{"formula": "NaCrSe2", "sg": "R-3m", "case": "point defect v_Na×, 28-atom supercell", "xc": "DFT (PBEsol)", "mean radial shift ⟨Δr⟩ of the defect's first neighbours (negative if inward) [Å]": -0.002, "largest host-atom relaxation distance [Å]": 0.078}
{"formula": "CaCd2C3N6", "sg": "C2/m", "case": "(010) surface, 16.0 Å thick film", "xc": "DFT (PBEsol)", "conduction band minimum below the vacuum level [eV]": 2.74}
{"formula": "MgPbSSe", "sg": "R3m", "case": "point defect Sb_S, on 1 of 7 sublattice sites", "xc": "DFT (PBE)", "cell parameter a [Å]": 4.075, "unit cell dimension c [Å]": 20.33, "average bond length at the dopant site (3 nearest neighbors) [Å]": 2.916, "relative change in mean atomic volume [%]": 2.121}
{"formula": "D023 ZrAl3", "case": "(100) surface, 10.0 Å thick film", "xc": "EAM (force field)", "surface energy [J/m^2]": 1.03}
{"formula": "ilmenite-type MgGeO3", "sg": "R-3", "case": "(11-20) surface, 7.4 Å film", "xc": "DFT (LDA)", "VBM depth below vacuum [eV]": 7.23}
{"formula": "In2BAs3", "sg": "Imm2", "case": "(100) surface, 7.8 Å thick film", "xc": "RPBE", "remark": "doubtful: it includes the strain energy of another functional's geometry", "surface energy [J/m^2]": 0.17}
{"formula": "ilmenite TiFeO3", "sg": "R-3", "case": "Co substituting for Fe, 1 in 8", "xc": "DFT (PBEsol)", "N(E) within ~0.4 eV of EF [states/eV per atom]": 0.369, "DOS spin polarization near EF [%]": -99.41, "total magnetic moment per cell [Bohr magnetons]": 31, "maximum spin magnetic moment on a single atom [Bohr magnetons]": 3.337}
{"formula": "ordered Hg0.4Zn0.6S0.8Se0.2", "sg": "R3m", "case": "(11-20) surface, 4.0 Å thick film", "xc": "DFT (PBE)", "VBM depth below vacuum [eV]": 5.88}